r2SCAN run on InZrS2 [R3m] finished: resistivity times mean free path along worst axis = 83.9 ×10⁻¹⁶ Ω m²
r2SCAN run on Ti3GeN2 [P63/mmc] finished: resistivity times mean free path along worst axis = 17.3 ×10⁻¹⁶ Ω m²
r2SCAN+rVV10 run on CdBi2 [I4122] finished: resistivity times mean free path along worst axis = 266 ×10⁻¹⁶ Ω m²
r2SCAN run on Fe2GaSi [P4/mmm] finished: resistivity times mean free path along worst axis = 9.94 ×10⁻¹⁶ Ω m², spin polarisation of current = -8 %
r2SCAN run on V2Ni [Fmmm] finished: resistivity times mean free path along worst axis = 10.1 ×10⁻¹⁶ Ω m²
r2SCAN run on Ag9Ge2O8I [C2/m] finished: resistivity times mean free path along worst axis = 641 ×10⁻¹⁶ Ω m²
r2SCAN run on MgCoRh2 [P4/mmm] finished: resistivity times mean free path along worst axis = 19.9 ×10⁻¹⁶ Ω m², spin polarisation of current = 47 %
r2SCAN run on PtZnSn [Pnma] finished: resistivity times mean free path along worst axis = 12.9 ×10⁻¹⁶ Ω m²
r2SCAN run on ThCr2Si2-type BaPd2As2 finished: resistivity times mean free path along worst axis = 17.0 ×10⁻¹⁶ Ω m²
r2SCAN run on NdCo9Si4 [I4/mcm] finished: resistivity times mean free path along worst axis = 30.2 ×10⁻¹⁶ Ω m², spin polarisation of current = 96 %
r2SCAN run on Mg2ZrNb3N6 [C2/m] finished: resistivity times mean free path along worst axis = 31.1 ×10⁻¹⁶ Ω m²
r2SCAN run on Sc5Pd6In [Immm] finished: resistivity times mean free path along worst axis = 16.4 ×10⁻¹⁶ Ω m²
r2SCAN run on CeCu2Sn2 [P4/nmm] finished: resistivity times mean free path along worst axis = 22.5 ×10⁻¹⁶ Ω m²
r2SCAN run on Ti3PdN [Cmcm] finished: resistivity times mean free path along worst axis = 17.8 ×10⁻¹⁶ Ω m²
r2SCAN run on MgZn [Pmma] finished: resistivity times mean free path along worst axis = 12.6 ×10⁻¹⁶ Ω m²
r2SCAN run on V4ZnC2As [P-6m2] finished: resistivity times mean free path along worst axis = 21.7 ×10⁻¹⁶ Ω m²
r2SCAN run on Nb2PtS5 [C2/m] finished: resistivity times mean free path along worst axis = 488 ×10⁻¹⁶ Ω m²
r2SCAN run on Zr4Fe5Al [P4/mmm] finished: resistivity times mean free path along worst axis = 75.6 ×10⁻¹⁶ Ω m², spin polarisation of current = 10 %
r2SCAN run on VNiAl [Cmcm] finished: resistivity times mean free path along worst axis = 16.3 ×10⁻¹⁶ Ω m²
r2SCAN run on SnNbS2 [P63/mmc] finished: resistivity times mean free path along worst axis = 71.5 ×10⁻¹⁶ Ω m²
r2SCAN run on SrCoC [P21/c] finished: resistivity times mean free path along worst axis = 249 ×10⁻¹⁶ Ω m²
r2SCAN run on LaPd3Ga9 [C2/m] finished: resistivity times mean free path along worst axis = 18.7 ×10⁻¹⁶ Ω m²
r2SCAN run on Hf2Pt2Au [P4/mbm] finished: resistivity times mean free path along worst axis = 17.5 ×10⁻¹⁶ Ω m²
r2SCAN run on Sr3Au2Al7 [R-3m] finished: resistivity times mean free path along worst axis = 22.0 ×10⁻¹⁶ Ω m²
r2SCAN run on Pd2AuSn2 [P3m1] finished: resistivity times mean free path along worst axis = 23.2 ×10⁻¹⁶ Ω m²
r2SCAN run on Ni3RhGa4 [R3] finished: resistivity times mean free path along worst axis = 12.4 ×10⁻¹⁶ Ω m²
r2SCAN run on Sr2InSn6 [Immm] finished: resistivity times mean free path along worst axis = 28.2 ×10⁻¹⁶ Ω m²
r2SCAN run on LaIrAuGe2 [P4/nmm] finished: resistivity times mean free path along worst axis = 21.4 ×10⁻¹⁶ Ω m²
r2SCAN run on LaNiRhAl2 [P4/nmm] finished: resistivity times mean free path along worst axis = 30.6 ×10⁻¹⁶ Ω m²
r2SCAN run on Sc4Co2Pt [R-3m] finished: resistivity times mean free path along worst axis = 18.5 ×10⁻¹⁶ Ω m²
r2SCAN run on Zr4BiAsP2 [P-6m2] finished: resistivity times mean free path along worst axis = 67.7 ×10⁻¹⁶ Ω m²
r2SCAN run on Mg2PtGe2 [C2/m] finished: resistivity times mean free path along worst axis = 33.4 ×10⁻¹⁶ Ω m²